DFT results

We ran r²SCAN on Ta3O7F in Cmmm and found that its shear modulus is 128 GPa and its Young's modulus is 330 GPa.
When La4Nd2O9 in C2/m is calculated with r²SCAN, the density is 6.62 g/cm³ and the energy above competing phases is 12 meV/atom.
We ran r²SCAN on FeCoB2 in Pmn2_1 and found that its largest atomic moment is 1.86 μB, its magnetisation is 0.49 T, its size of the spin polarisation at Fermi level is 58 % and its lead of parallel spins over the best other order is 8 meV per magnetic atom.
We ran anisotropic Eliashberg theory in r²SCAN on NbPtGe in Pnma and found that its superconducting temperature by anisotropic Eliashberg theory in r2SCAN is 6.7 K.
We ran HSE on Sc2(CN2)3 in R-3c and found that its volume is 13.6 Å³/atom.
We ran AMSET (on r²SCAN's bands) on As2TeO8 in Cc (wavelength: 266, thickness: 1200, diameter: 40, bias: 3, gap: HSE06, bands: semilocal) and found that its mobility of electrons in the photodiode is 67.7 cm²/(V s) and its mobility of holes in the photodiode is 1.9 cm²/(V s).
We ran r²SCAN+rVV10 on Na2SnS3 in C2/m and found that its net moment is 0.00 μB/atom.
When Cu2In2Te3I2 (10-1) in C2 is calculated with r²SCAN+rVV10, the surface energy is 0.21 J/m2.
When CaPr2Y2Zn3 in P4/mmm is calculated with r²SCAN (remark: 4f moments left out; the magnetic order is undecided), the net moment is 0.07 μB/atom.
We ran HSE on Mg12SeS22 in P3 and found that its net moment is 0.00 μB/atom.
We ran DD-r²SCANH with spin-orbit coupling on YTiOF5 in I4mm and found that its excess of the least direct gap over the band gap by DD-r2SCANH is 0.00 eV.
When Ta in Pm-3n is calculated with r²SCAN, the density is 16.24 g/cm³, the cohesive energy is 7.94 eV/atom and the states at Fermi level is 0.479 per eV per atom. Experimentally, Ta (Im-3m) has a cohesive energy of 782 kJ/mol, or 8.105 eV per atom (atomisation enthalpy). Experimentally, Ta (bcc, Im-3m) has a density of 16.66 g/cm³ (298 K).